Calculated properties

We ran LAK on r2SCAN geometries on an O atom (bonded to 2 In, 1 Ga and 1 Zn at 1.97 to 2.41 Å) in amorphous In-Ga-Zn oxide (In:Ga:Zn = 2:3:1) (defect-free, quenched sample 4) (remark: such values missed their lab check; a learned potential made the glass) and found that its nuclear quadrupole coupling constant C_Q of ¹⁷O is 5.19 MHz.
When Al–F bond scission of AlF* to Al* + F* over Rh(100) is calculated with rev-vdW-DF2, the length of the breaking Al-F bond in the transition state is 2.56 Å, the abs(ν_imag) at the TS, rigid slab is 204 cm⁻¹, the net Bader charge on the adsorbate in the activated complex is 0.73 e and the zero-point energy contribution to the forward activation barrier is -0.03 eV.
When the La_Zr–N_O pair in zircon-type ZrSiO4 (charge 0, spin 1, about Cs symmetry, nucleus: O with 1 Si at 1.60 Å and 2 Zr at 2.14 to 2.27 Å, 2.69 Å from the atom with the most spin, mean of 2 alike) is calculated with DFT-HSE06 (remark: the ground state is unsure), the smallest-magnitude principal value of the ¹⁷O hyperfine tensor is 0.70 MHz, the principal component of A(¹⁷O) with the second-largest magnitude is 1.19 MHz, the ¹⁷O A-tensor eigenvalue of largest magnitude is -8.19 MHz and the core contribution to the ¹⁷O Fermi contact term is 2.46 MHz.
When the Σ7(321)[-111] symmetric tilt GB of CsCl-type NiAl with Mn replacing Al (with 3.26 solute atoms per square nanometre) is calculated with PBEsol + Landauer transport (remark: the same calculation in r2SCAN missed its lab check on pure metals' clean boundaries; the functionals differ widely on the added resistance; what a magnetic solute adds depends strongly on the functional; may not be converged), the impurity-induced excess boundary resistance (resistance × area) is 0.075 fΩ m², the resistance–area product (RA) is 0.784 fΩ m², the mean probability of electron backscattering at the interface is 45.2 % and the G/A (Landauer) is 0.5758 ×10¹⁵ S/m².
We ran DFT-r2SCAN on a N_O center in ordered Hf0.5Zr0.5O2 (Pc) (O site, 2 Hf + 1 Zr neighbours at a mean 2.11 Å, net moment 1 μB at charge +2 and 0 μB at charge +1, metastable form at charge +2) (remark: this method missed its lab check) and found that its (2+/1+) charge transition level above the VBM is 0.87 eV and its (2+/1+) charge transition level below the CBM is 3.60 eV.
When the reaction Hf(NH3)Cl3* → HfCl3* + NH3* on Hf/N-terminated HfN(100) is calculated with RPBE//rev-vdW-DF2, the activation energy from the adsorbed reactant is 0.60 eV.
When one impact of a neutral 35 eV Ar atom on amorphous SiO2 (1.4 free OH nm⁻²) (normal incidence, impact line 0.34 Å from an O atom 0.6 Å below the top and 1.46 Å from a Si atom 1.2 Å below the top, slab at 0 K, at peak force on the projectile) is calculated with RPBE on r2SCAN geometries (remark: not checked against measurements; one trajectory, not a mean; a learned potential made the glass), the potential energy referenced to the undisturbed surface and a distant projectile is 11.92 eV.
When SiH2Cl adsorbed on Si-terminated Mo3Si(110) precovered with 7.4 Br per nm² (1.35 nm² cell) is calculated with rev-vdW-DF2 (remark: this method missed its lab check on clean surfaces), the formation energy w.r.t. SiH4(g) + HCl(g) + H2(g) is -0.45 eV and the adsorption energy difference from the bare surface (positive if weaker) is 1.53 eV.
When the reaction Hf(NH2)4* → Hf vacancy + Hf(NH2)4(g) at a top Hf atom (originally bonded to 4 O and 3 Cl) on chlorinated (-111) facet of m-HfO2 carrying 9.2 Cl per square nanometre (1.31 nm² surface cell) is calculated with HSE06-D3(BJ)//r2SCAN+rVV10 (remark: not checked against measurements; includes the strain of a crowded layer; may include a rearrangement of the surface), the energy change on desorption of the etch product is 4.74 eV.
We ran DFT-HSE06 on the Ga_Ge–In_Ge pair in diamond-cubic germanium (spin-polarized, total moment 1 μB at charge state -1 and 0 μB at charge state -2) (remark: the pair isn't bound at some charges) and found that its generalized coordinate change ΔQ, charge states -1/-2 is 2.17 amu^½ Å and its maximum ionic displacement between the -1 and -2 charge states is 0.09 Å.
We ran LAK on r2SCAN geometries on an O atom (bonded to 1 In and 3 Zn; 3.57 Å from the defect) at an O vacancy (charge +2; the missing O was bonded to 2 In and 2 Zn; nearest metals Zn at 1.9 Å, In at 1.9 Å, Zn at 2.0 Å, In at 2.5 Å and Zn at 3.0 Å) in amorphous ternary oxide containing indium and zinc in a mole ratio of 1 to 2 (remark: such values missed their lab check; a learned potential made the glass) and found that its nuclear quadrupole coupling constant C_Q of ¹⁷O is -1.86 MHz.
We ran r2SCAN with HSE06 band edges on a W_Si center in hafnon (hafnium orthosilicate) (remark: such peaks were too low in GaN) and found that its emission peak energy for radiative electron capture in charge state +2 is 2.59 eV.
We ran r2SCAN ΔSCF on r2SCAN+rVV10 geometries on a C atom (in C9H21O3Ti; bonded to 3 H and C; C-C 1.52 Å; one of 2 alike) of the adsorbed product of the step Ti(OiPr)4 → Ti(OiPr)3* + OiPr* on bare w-ZnO(10-10) (at a coverage of 0.75/nm²) (remark: its lab check passed, but had no case like this; the product may have lower forms) and found that its C 1s binding energy (referenced to the vacuum level of the adsorbate-free surface, calibrated to one measured line) is 290.78 eV.
We ran LDA on r2SCAN+rVV10 geometries on an unsupported w-AlN(0001) film (P6_3mc, 2 cation layers) (2×2 supercell, 3 F⁻ adsorbed on the positive surface and as many H⁺ on the negative surface per 33 Å² cell) (remark: not checked against measurements) and found that its surface energy σ (mean of both faces, relative to the crystal and free HF at 0 K) is -0.21 J/m² and its total energy referenced to the bulk P63mc wurtzite crystal and isolated HF molecules (T = 0 K) is -110.1 meV per cation.
We ran HSE06 ΔSCF on r2SCAN+rVV10 geometries on a surface Zr atom (bonded to 6 O and H; 0.9 Å below the adsorbate-free surface's top heavy atom) beside intact adsorbed SiH3(NiPr2) on pristine (-111) facet of m-ZrO2 (at a coverage of 0.75/nm²) (remark: its lab check passed, but had no case like this; less sure for a transition metal in a compound) and found that its Zr 3d5/2 binding energy shift relative to the substrate peak is -0.42 eV.
We ran r2SCAN with half a core hole on an O atom (neighbours Zn at 1.95 Å (which has 4 O), Zn at 1.95 Å (4 O), Zn at 1.96 Å (4 O), Zn at 2.05 Å (4 O)) in amorphous ternary oxide containing gallium and zinc in a mole ratio of 1 to 5 (pristine, quenched model 4, 1 eV broadening, energies calibrated against the measured ZnO peak) (remark: not checked against measurements; a learned potential made the glass) and found that its O K-edge XANES peak height (absolute cross section, peak 1 of 2) is 1.16 Mb and its O K-edge absorption cross section at the 2nd of 2 peaks is 1.42 Mb.
We ran DFT-r2SCAN on rock salt-type ZnO:Na,Al (4.17% Na, 4.17% Al, relative to all cations) (relaxed lattice parameters and positions (zero stress), one Zn44Na2Al2O48 SQS, no configurational averaging) (remark: the same calculation in r2SCAN+rVV10 missed its lab check) and found that its energy relative to the wurtzite-type (B4) structure is 174.1 meV per formula unit.
We ran LAK on r2SCAN geometries on an O atom (bonded to 2 Ga and 1 Zn at 1.81 to 1.92 Å) in amorphous Ga-Zn oxide (Ga:Zn = 1:1) (defect-free, quenched sample 8) (remark: such values missed their lab check; a learned potential made the glass) and found that its nuclear quadrupole coupling constant C_Q of ¹⁷O is 4.88 MHz.
When an F atom (bonded to 3 Ta of the surface; one of 5 alike) of reacted SF6 (split into FS (on Ta) and 5 × F (on Ta)) on bare Ta(110) slab (at a coverage of 0.81/nm²) is calculated with r2SCAN ΔSCF on r2SCAN+rVV10 geometries (remark: its lab check passed, but had no case like this; other products may be lower), the binding energy of the F 1s photoemission line (zero at the Fermi level, calibrated using one measured line) is 685.49 eV.
We ran DFT-r2SCAN on the B_Ga–V_Ga pair in wurtzite gallium(III) nitride (P63mc) (charge -1, C1 symmetry, local vibrational mode: the 4th highest of 6 found about its light atoms, in a phonon gap) (remark: its lab check passed, but had no case like this) and found that its Δω_harm (¹¹B→¹⁰B at defect B) is 4.4 cm⁻¹.
We ran LAK on r2SCAN geometries on an O atom (bonded to 3 In and 1 Ga; 2.56 Å from the defect) at an O vacancy holding one H (charge +1; as H on metal; the missing O was bonded to 4 In; nearest metals In at 2.2 Å, In at 2.2 Å, In at 2.5 Å, In at 2.6 Å and Ga at 3.6 Å) in amorphous In-Ga oxide (In:Ga = 2:1) (remark: such values missed their lab check; a learned potential made the glass; the sign means little, as η is near 1) and found that its nuclear quadrupole coupling constant C_Q of ¹⁷O is -1.76 MHz.
We ran PBEsol on HSE06 geometries on a Rh_i center in β-silicon nitride (charge +2, spin 1/2, about Ci symmetry, nucleus: Rh with 6 N at 2.29 to 2.49 Å, part of the defect and with the most spin) and found that its net spin within the atom's Voronoi cell is 0.691 electrons.
We ran DFT-r2SCAN on Ru located at the Σ5 (001) twist grain boundary of fcc Ir (substitutional at the most compressed Ir site, one solute per 0.74 nm²) (remark: this method missed its lab check) and found that its segregation energy relative to a substitutional site in bulk Ir (negative = favorable segregation) is -0.01 eV.
We ran harmonic transition-state theory on optB88-vdW//rev-vdW-DF2 on the reaction Ni(dmap)2* → Ni(CH3N(CH3)CHCH(CH3)O)(dmap)* + H* on Ni/Si-terminated NiSi(111) precovered with 2.6 N(CH3)2 per nm² (1.54 nm² cell, dmap: 1-dimethylamino-2-propoxide) (remark: the same calculation in rev-vdW-DF2 missed its lab check on clean surfaces' barriers; the layer rearranges into a higher form than its reference, and a lower one may exist; any barrier to entering the layer is left out; may be too fast, as any rise to the separated fragments isn't counted) and found that its log10 of the unblocked reaction probability per gas-surface encounter at 300 °C (no blocking by the layer) is 0.0.